When CdGeSe2 in P4/mmm is calculated with vdW-DF2, the lowest Γ-point phonon frequency excluding acoustic modes (imaginary reported as negative) is -121.1 cm^-1. When BClN2Zn2 in C2/c is calculated with PBEsol0, the calculated smallest direct gap is 5.399 eV, the G_Hill is 35.02 GPa, the modulus of elasticity (Hill average) is 93.74 GPa, the ν (Hill average) is 0.338, the polycrystalline longitudinal elastic wave velocity v_l is 5.879 km/s and the polycrystalline transverse sound velocity is 2.907 km/s. When Pb5CdS6 in C2/m is calculated with r²SCAN (remark: doubtful), the effective mass of electrons is 0.22 m_0. We ran PBEsol+D3(BJ)-ATM on Mg4TeSe3 in Pm-3m (+2% biaxial strain in the (111) plane) (remark: without LO-TO splitting) and found that its ω_max(Γ) is 280 cm^-1.